Simulation summary

When MnAl₂O₄ spinel (temperature: 300) is calculated with Boltzmann equation in PET-OMat, on a structure that the potential relaxed and DFT didn't (remark: without scattering by spins), the MLIP-BTE κ_l ∥ b at 300 K is 13.07 W/mK and the MLIP-based BTE lattice thermal conductivity along c at 300 K is 13.07 W/mK.